{"formula": "the gas-phase dissociative electron attachment e⁻ + FeCpH(CO) → FeH(CO) + Cp⁻", "xc": "B2GP-PLYP-D3(BJ)//ωB97X-D3(BJ)", "remark": "not checked against measurements; spin-contaminated", "thermochemical reaction threshold ΔE(0 K) [eV]": 1.27}
{"formula": "gas-phase reaction e + NiF(OH) → Ni(OH) + F⁺ + 2e", "xc": "r2SCAN-D4//ωB97X-D3(BJ)", "remark": "not checked against measurements", "thermochemical reaction threshold ΔE(0 K) [eV]": 22.84}
{"formula": "the gas-phase dissociative ionization e⁻ + C2F3I → CF2CI + F⁺ + 2 e⁻", "case": "parent molecule: trifluoroiodoethylene", "xc": "PBE0-D3(BJ)//ωB97X-D3(BJ)", "thermochemical reaction threshold ΔE(0 K) [eV]": 22.24}
{"formula": "gas-phase ion-pair dissociation e⁻ + NiHBr → NiH⁺ + Br⁻ + e⁻", "xc": "PBE0-D3(BJ)//ωB97X-D3(BJ)", "remark": "not checked against measurements", "thermochemical reaction threshold ΔE(0 K) [eV]": 8.18}
{"formula": "gas-phase reaction e + NbOF3 → NbOF2 + F⁺ + 2e", "xc": "ωB97M-V//ωB97X-D3(BJ)", "remark": "not checked against measurements", "thermochemical reaction threshold ΔE(0 K) [eV]": 23.61}
{"formula": "gas-phase dissociative electron attachment e⁻ + iPrNH2 → iPr + NH2⁻", "case": "parent molecule: isopropylamine", "xc": "PBE0-D3(BJ)//ωB97X-D3(BJ)", "remark": "not checked against measurements", "thermochemical reaction threshold ΔE(0 K) [eV]": 2.91}
{"formula": "gas-phase ion-pair formation e⁻ + GaF3(NHMe2) → GaF3⁻ + HNMe2⁺ + e⁻", "xc": "B2GP-PLYP-D3(BJ)//ωB97X-D3(BJ)", "remark": "not checked against measurements", "thermochemical reaction threshold ΔE(0 K) [eV]": 8.25}
{"formula": "the gas-phase dissociative ionization e⁻ + CF3COMe → CF3C(O)CH2 + H⁺ + 2 e⁻", "case": "parent molecule: 1,1,1-trifluoroacetone", "xc": "B2GP-PLYP-D3(BJ)//ωB97X-D3(BJ)", "remark": "this method's mean absolute error is over its lab check's limit", "thermochemical reaction threshold ΔE(0 K) [eV]": 17.62}
{"formula": "gas-phase ion-pair formation e⁻ + MoCl5(NHMe2) → MoCl5⁻ + HNMe2⁺ + e⁻", "xc": "PBE0-D3(BJ)//ωB97X-D3(BJ)", "remark": "not checked against measurements", "thermochemical reaction threshold ΔE(0 K) [eV]": 5.09}
{"formula": "the gas-phase dissociative electron attachment e⁻ + Al(SiCl3)Cl2 → AlCl2 + SiCl3⁻", "xc": "PBE0-D3(BJ)//ωB97X-D3(BJ)", "remark": "not checked against measurements", "thermochemical reaction threshold ΔE(0 K) [eV]": 0.09}
{"formula": "the gas-phase dissociative electron attachment e⁻ + BH2(CF3) → BH(CF3) + H⁻", "xc": "r2SCAN-D4//ωB97X-D3(BJ)", "remark": "not checked against measurements", "thermochemical reaction threshold ΔE(0 K) [eV]": 3.67}
{"formula": "gas-phase dissociative ionization e⁻ + GaMeI2 → GaI2 + CH3⁺ + 2 e⁻", "xc": "PBE0-D3(BJ)//ωB97X-D3(BJ)", "remark": "not checked against measurements", "thermochemical reaction threshold ΔE(0 K) [eV]": 12.86}
{"formula": "gas-phase reaction e + AlI2 → AlI + I⁺ + 2e", "xc": "ωB97M-V//ωB97X-D3(BJ)", "remark": "not checked against measurements", "thermochemical reaction threshold ΔE(0 K) [eV]": 11.77}
{"formula": "dissociative electron attachment to gas-phase SiCl2Br2 yielding Cl⁻ and SiClBr2", "xc": "B2GP-PLYP-D3(BJ)//ωB97X-D3(BJ)", "remark": "not checked against measurements", "thermochemical reaction threshold ΔE(0 K) [eV]": 0.97}
{"formula": "gas-phase dissociative electron attachment e⁻ + Ir(iPr-amd)(CO)2 → Ir(CO)2 + iPr-amd⁻", "case": "iPr-amd: N,N'-diisopropylacetamidinato", "xc": "r2SCAN-D4//ωB97X-D3(BJ)", "remark": "not checked against measurements", "thermochemical reaction threshold ΔE(0 K) [eV]": 2.73}
{"formula": "gas-phase DEA reaction TeCl(NH2) + e⁻ → Te(NH2)⁻ + Cl", "xc": "B2GP-PLYP-D3(BJ)//ωB97X-D3(BJ)", "remark": "not checked against measurements", "thermochemical reaction threshold ΔE(0 K) [eV]": 1.19}
{"formula": "gas-phase dissociative electron attachment e⁻ + Te(SiMe3)F → Te(SiMe3)⁻ + F", "xc": "ωB97M-V//ωB97X-D3(BJ)", "remark": "not checked against measurements", "thermochemical reaction threshold ΔE(0 K) [eV]": 1.27}
{"formula": "the gas-phase dissociative ionization e⁻ + GaMe2(NMe2) → GaMe2 + NMe2⁺ + 2 e⁻", "xc": "ωB97M-V//ωB97X-D3(BJ)", "remark": "not checked against measurements; a ground state's spin is unsure; the ion is taken intact, though it has a lower isomer", "thermochemical reaction threshold ΔE(0 K) [eV]": 12.22}
{"formula": "the gas-phase dissociative electron attachment e⁻ + NMe2Pr → CH3NCH2CH2CH3⁻ + CH3", "case": "parent molecule: N,N-dimethylpropylamine", "xc": "B2GP-PLYP-D3(BJ)//ωB97X-D3(BJ)", "remark": "not checked against measurements", "thermochemical reaction threshold ΔE(0 K) [eV]": 2.56}
{"formula": "gas-phase dissociative ionization e⁻ + MoO(NMe2) → MoO⁺ + NMe2 + 2 e⁻", "xc": "PBE0-D3(BJ)//ωB97X-D3(BJ)", "remark": "not checked against measurements; a ground state's spin is unsure", "thermochemical reaction threshold ΔE(0 K) [eV]": 11.15}
{"formula": "gas-phase DEA reaction GeHFCl2 + e⁻ → GeHFCl⁻ + Cl", "xc": "r2SCAN-D4//ωB97X-D3(BJ)", "remark": "not checked against measurements", "thermochemical reaction threshold ΔE(0 K) [eV]": 1.25}
{"formula": "the gas-phase dissociative ionization e⁻ + Ge(O)H → GeO⁺ + H + 2 e⁻", "xc": "B2GP-PLYP-D3(BJ)//ωB97X-D3(BJ)", "remark": "not checked against measurements", "thermochemical reaction threshold ΔE(0 K) [eV]": 11.40}
{"formula": "dissociative electron attachment to gas-phase Mo(O2CH) giving Mo⁻ + O2CH", "xc": "ωB97M-V//ωB97X-D3(BJ)", "remark": "not checked against measurements", "thermochemical reaction threshold ΔE(0 K) [eV]": 3.18}
{"formula": "gas-phase ion-pair formation e⁻ + Nb(OEt) → Nb⁺ + OEt⁻ + e⁻", "xc": "CCSD(T)//ωB97X-D3(BJ)", "remark": "not checked against measurements; an atom's spin-orbit lowering may be too small", "thermochemical reaction threshold ΔE(0 K) [eV]": 9.43}